Simulation summary

Formula, Space group, Case, Theory, Heat of formation [eV/atom], measured
BaCdC4, Fmmm, -, PBEsol, -0.18, -
K2TlAs5S9, P1, -, r2SCAN+rVV10, -0.46, -
TlLaCd3Se5, P3m1, -, r2SCAN+rVV10, -1.06, -
Sc3GaS6, Cmc21, -, PBEsol, -1.61, -
CsH, P-6m2, -, r2SCAN+rVV10, -0.28, "CsH (rock-salt, Fm-3m): formation enthalpy -54.2 kJ/mol, or -0.281 eV/atom (298 K)"
LiAlO2, I4_1/amd, -, r2SCAN, -2.92, "LiAlO2 (γ, P41212): formation enthalpy -1188.7 kJ/mol (298.15 K, solution calorimetry)"
SrCuI3, I-4m2, -, HSE06, -1.18, -
hexagonal BiPO4, P3_121, -, r2SCAN, -2.08, "BiPO4 (monoclinic, P21/c): formation enthalpy -1173 kJ/mol"
NaLi2NbSe4, P-1, -, r2SCAN+rVV10, -1.15, -
InVO4, Cmm2, without spin polarization, r2SCAN+rVV10, -2.25, -
LiLaSb2, P4/nmm, -, r2SCAN, -1.06, -
CaPd3In2, P6mm, -, r2SCAN, -0.71, -